Task: estimate the LDA result for stishovite (SiO₂).
Answer: energy relative to the C2/m structure -58.92 meV/atom

Task: estimate the HSE result for PdSnSe₄ (P2₁/c) (remark: doubtful: it includes the strain energy of another functional's geometry).
Answer: energy relative to the C2/m structure 131.2 meV/atom

Q: What does r²SCAN give for SrHOCl (P6₃mc)?
A: The energy relative to the C2/m structure is -5.61 meV/atom.

Q: What does PET-OMat-S (machine-learned potential) give for AlMo (R-3m)?
A: The energy relative to the C2/m structure is 141.6 meV/atom.